DFT results

TiMg4N4 (No. 215) | DFT (PBE) | hole mass (harmonic mean over directions): 1.167 m_e
MoW3Se8 (No. 25), uniaxial strain ε = +3.6% along [010] | PBE+D3(BJ) | computed smallest direct gap: 1.103 eV
Li3IrN (No. 221) | SevenNet-0 (machine-learned potential) | lowest optical phonon at the zone centre (negative if imaginary): 124.6 cm⁻¹
FeCaBa2O4 (No. 47), fixed Sr2CaFeO4 cell | DFT (PBEsol) | net magnetic moment: 0.4 μB/atom
IrMnB2P2 (No. 1), at a pressure of 4 GPa | PET-OMat-S (machine-learned potential) (remark: doubtful: this method may have relaxed the cell to another structure than the given one) | volume: 11 Å³/atom
tetragonal AgI (P4/nmm), +1.5% biaxial strain in the (001) plane | PBE+D3(BJ) | energy relative to the unstrained cell: 0.760 meV/atom | mean in-plane stress, positive in tension: 0.285 GPa
Cu3Ni (No. 65) | SCAN | density of states within about 0.2 eV of the Fermi level: 0.487 states/eV per atom | mean Fermi velocity: 5.749 10⁵ m/s
ZrSi2O6 (No. 21), (010) in-plane biaxial strain of +1.5% | DFT (PBE) | volume: 18 Å³/atom
BaCaTi2O6 (Fm-3m), -1.5% biaxial strain in the (111) plane | DFT (PBEsol) (remark: doubtful: the result may have an error that comes from the set-up or the analysis) | hole mass (harmonic mean over directions): 1.121 m_e
SrMnSb2 (I-4m2), at 8 GPa | r²SCAN+rVV10 | net magnetic moment: 0.0 μB/atom
Si8C7Ge (No. 6), uniaxial strain ε = +2.25% along [001] | DFT (PBE) | lattice constant a: 7.612 Å | lattice constant b: 3.142 Å | lattice constant c: 7.841 Å | density: 3.382 g/cm³ | mean distance to the nearest neighbour: 1.929 Å | shortest distance from C to its first shell of neighbours: 1.875 Å
HfTiO4 (No. 65), +1.6% equibiaxial strain in (001), other strain components zero | DFT (PBEsol) | hole mass (harmonic mean over directions): 2.235 m_e | energy relative to the unstrained cell: 7.935 meV/atom | mean in-plane stress, positive in tension: 7.052 GPa